Calculations on Mo on the Al sublattice at the Σ5 (210)[001] symmetric tilt GB of Cu3Au-type Al$_3$Sc (solute coverage of one atom per 1.12 nm²) with RPBE (remark: not checked against measurements) yield a minimum segregation energy over all sites, relative to a substitutional site in bulk Al$_3$Sc (negative if bound) of -0.75 eV.